Simulation summary

Calculations on CoSn6Y2 [Cmmm] (compare: mixture) with RPBE against the same mixture relaxed again yield an E_RPBE(compound) − E_RPBE(competing-phase mixture) of -3 meV atom⁻¹.

With r2SCAN meta-GGA, we obtain for CdMg3O4 [Pmn2_1] a bulk elastic modulus of 120 GPa.